orthorhombic Ga₂BAs₂Sb (#44) was studied in HSE06 hybrid DFT, where its calculated VBM–CBM gap equals 1.35 eV.